Simulation summary

At the r2SCAN+rVV10 level, the etch step (*Ge)GeHF2 + H2O(g) → *GeH + GeHF2(OH)(g) (H2O breaking the last Ge-Ge back bond) on Ge(111):H (1 H per top Ge) (1.25 nm² cell) shows a Ge–H distance of the newly created bond at the product geometry of 1.54 Å.